{"compound": "AgCuTcCl6", "space_group": "R3", "method": "r2SCAN+SOC", "remark": "doubtful: it includes the strain energy of another functional's geometry", "ΔE_f [eV per atom]": -0.71}
{"compound": "LiCrNbO4", "space_group": "P4322", "method": "GGA-PBEsol", "magnetic moment [μB/atom]": 0.53}
{"compound": "PbMgFeH6", "space_group": "F-43m", "method": "GGA-PBEsol", "hole effective mass m_h* harmonically averaged over directions [m₀]": 2.593}
{"compound": "NaAuTe", "space_group": "P4/nmm", "method": "PBE+SOC", "minimum optical phonon frequency ω_min at the Γ point (imaginary modes negative) [cm^-1]": -35.49}